Computed values

Ba4Hg3Ga [Pmm2]
functional: r2SCAN+D3(BJ)-ATM
DOS within ~0.4 eV of EF: 0.822 states/eV per atom